formula, symmetry, method, result
ZrRhGa, #194, DFT (r2SCAN), Ga 4p orbital occupancy per atom 2.3; centre of gravity of the occupied Ga 4p states with respect to the Fermi energy -2.95 eV
La6NiRu2, #12, DFT (r2SCAN), Ru 4d orbital occupancy per atom 7.4; centre of gravity of the occupied Ru 4d states with respect to the Fermi energy -2.10 eV